DFT results

Compound & Space group & Case & Method & Remark & Result \\
\hline
cupric oxide & P4_2/mmc & germanium dopant on an oxygen site (GeO), 1 in every 16 substituted & HISS & - & density of states within about 0.4 eV of the Fermi level 0.316 states/eV per atom \\
CuGaOS(001) surface & P2_1/c & 14.7 Å thick film & r2SCAN+rVV10 & - & ionization energy 5.1 eV \\
Ba2Zr6O13 & C2/m & - & HISS & - & density of states within about 0.4 eV of the Fermi level 0.065 states/eV per atom \\
TaNb4Ge3 & I4/mcm & - & GGA-PBEsol & - & density of states within about 0.4 eV of the Fermi level 0.539 states/eV per atom; shear modulus (Hill average) 106.4 GPa; Young's modulus (Hill average) 270.5 GPa; elastic constant C11 385.0 GPa; elastic constant C12 127.1 GPa; elastic constant C13 105.9 GPa \\
Ta2Nb9 & C2/m & neutral Nb vacancy (site 4 of 5), 33-atom cell & rev-vdW-DF2 & - & density of states within about 0.4 eV of the Fermi level 1.349 states/eV per atom \\
BaMg2Bi2 & I4/mmm & - & mBEEF & - & hole mass (harmonic mean over directions) 0.125 m_e \\
LaPd5P & P4/mmm & barium dopant on a lanthanum site (BaLa), 1 in every 4 substituted & SevenNet-0 (machine-learned potential) & - & substitution energy 1.8 eV \\
CaRuCuSi2 & I-4m2 & (100) surface, 11.9 Å film & HSE03 & - & calculated band gap 0.0 eV \\
strontium metasilicate & Pm-3m & gadolinium dopant on a strontium site (GdSr), 1 in every 8 substituted & GGA-PBEsol & doubtful & net spin moment of the cell 6.52 μB; largest spin moment on one atom 6.634 μB \\
MgCd2Se3(010) surface & Imm2 & 6.4 Å thick film & GGA-PBEsol & - & surface energy 0.4 J/m2 \\
NpAl2 & Fd-3m & neutral Np vacancy, 24-atom cell & LDA & - & density of states within about 0.4 eV of the Fermi level 1.798 states/eV per atom; spin polarisation near the Fermi level 63.66 %; net spin moment of the cell 27.94 μB; largest spin moment on one atom 3.553 μB \\
Sc2O2ClBr & Pmm2 & - & rVV10 & without LO-TO splitting & top optical phonon 567 cm-1 \\
SnSi3C(11-20) surface & R3m & 5.5 Å thick film & HSE06 & - & density of states within about 0.2 eV of the Fermi level 0.166 states/eV per atom \\
LiCrGe2O6(001) surface & C2/c & 10.2 Å thick film & HISS & - & net moment 0.3 μB/atom \\
Ti2GaN MAX phase & - & niobium dopant on a titanium site (NbTi), 1 in every 16 substituted & LDA & doubtful: it includes the strain energy of another functional's geometry & substitution energy 1.0 eV \\
Hf2Zr2CN & Cmmm & oxygen dopant on a nitrogen site (ON), 1 in every 4 substituted & SG4 & - & density of states within about 0.4 eV of the Fermi level 0.522 states/eV per atom \\